First-principles data

lanthanum nickel gallium boride (LaNi3GaB) (space group P-31m, trigonal), neutral Ni_Ga, 36 atoms per supercell by HSE12s → average DOS within approximately ±0.4 eV of the Fermi level 0.445 states/eV per atom
Hf2Zr5C3N4 (space group Cm, monoclinic), neutral V_Zr (site 1 of 5), supercell size: 42 atoms, reference: pure elements by PET-MAD-S 1.6 (machine-learned potential) → defect formation energy 7.91 eV
beta-KP2SbSe6 (space group P2_1, monoclinic), neutral V_Se (site 3 of 6), 40 atoms per supercell by DFT-r2SCAN → theoretical maximum gap around the Fermi energy 1.665 eV, theoretical HOMO-LUMO energy gap ΔEHL 1.665 eV
TiIr intermetallic (space group Cmcm, orthorhombic), (010) surface plane, 12.2 Å thin film by r²SCAN+SOC → theoretical VBM–CBM gap 0.00 eV; vs experiment: bulk TiIr (phase not stated): band gap = 0 eV (a metal, no gap)
IrPTe (space group Pca2_1, orthorhombic), (010) surface plane, 12.1 Å thin film by DFT-PBEsol → surface energy per unit area 0.99 J/m²
Sr2Rh4ZnGa3 intermetallic (space group C222, orthorhombic), Tl_Ga (4-fold site), 1/9 substitution by DFT-PBEsol → ΔE_sub 1.12 eV
sodium telluride (NaTe) (space group Pbam, orthorhombic) by PET-OMat-S+D3(BJ) (machine-learned potential) → volume 27.5 Å3/atom
barium indium nitride (Ba9In4N) (space group P-1, triclinic), neutral V_In, 28 atoms per supercell by DFT-r2SCAN → average outward displacement of the defect's nearest neighbors 0.089 Å, largest displacement of a host atom 0.237 Å
MoIr2Co (space group I4/mmm), (100) surface, 5.7 Å film by DFT-PBEsol → surface energy per unit area 3.53 J/m²
SrAg2Al3 (space group P6/mmm), neutral Al vacancy, 36-atom cell, from the pure elements by WC (remark: doubtful: it includes the strain energy of another functional's geometry) → defect formation energy 1.44 eV
Sr4Pt2Au (space group R-3m), (10-11) surface, 8.8 Å film by SCAN+rVV10 (remark: doubtful: it includes the strain energy of another functional's geometry) → surface energy per unit area 0.68 J/m²
Ga3AlN2P2 (space group Amm2, orthorhombic), B_Al, 1/4 substitution by DFT-r2SCAN → unit-cell parameter a 3.458 Å, b-axis lattice constant 7.010 Å, unit-cell edge length c 9.788 Å, average bond length at the dopant site (2 nearest neighbors) 1.716 Å, atomic volume change ΔΩ/Ω0 -2.983 %
In2Al4P5As (space group P3m1, trigonal), Sn_In (site 1 of 2), dopant: Sn, 12.5% by DFT (LDA) (remark: doubtful: the moment doesn't fit the electron count, so bands are partly filled on this k-mesh) → theoretical maximum gap around the Fermi energy 0.678 eV, theoretical HOMO-LUMO energy gap ΔEHL 0.000 eV
3C-SiC (space group F-43m), Cl substituting for C, 1 in 27 by DFT-r2SCAN (remark: doubtful) → net μ_spin per cell 0.407 μ_B, largest local spin magnetic moment μ_spin 0.007 μ_B
CaHg2 intermetallic (space group P6/mmm, hexagonal), (11-20) surface plane, 12.2 Å thin film by r²SCAN+D3(BJ)-ATM+SOC → E_vac − EF 4.00 eV
Ta2NbMo8 intermetallic (space group C2/m, monoclinic), (001) surface plane, 13.7 Å thin film by HSE12s → E_vac − EF 3.67 eV